Computed values

- ordered Ga0.5Al0.5P (P3m1, #156): PBE volume per atom 21 Å^3/atom
- GaAl2N3 (P3m1): PBEsol a 3.136 Å, c lattice constant 15.17 Å, density ρ 4.261 g/cc, average nearest-neighbor distance ⟨d_NN⟩ 1.906 Å
- Co1 Ir1 Nb1 Ni1 (Pmmm, #47): r2SCAN net magnetization 0.2 Bohr magnetons per atom
- Fe1 Mn1 Pd6 (P4/mmm, #123): PBE N(E) within ~0.2 eV of E_F 0.742 states/eV per atom, spin polarization around the Fermi energy -19.13 %, maximum site-projected spin moment 3.911 μB